DFT results

We ran B3LYP-D4/C-PCM on the second transition state in the aqueous cleavage of the Ta-N bond of TaO(OH)2-NHTaO(OH)2 (a cluster model of the oxidised surface of a nitride of Ta) by H3PO4 (3 further explicit waters, etchant at 1 mol/L, a path on which the metal first binds the new group; at this point: Ta-O forms) and found that its Ta–N distance to the leaving group is 2.151 Å, its absolute value of the imaginary frequency is 85 cm⁻¹, its forming Ta–O bond distance is 2.914 Å and its attack angle relative to the bond to the leaving group is 90 deg.